compound & symmetry & method & harmonic mean of the directional hole effective masses [mₑ] \\
\hline
tetragonal AgAuCaGeTe4 & I-4, #82 & r2SCAN & 0.284 \\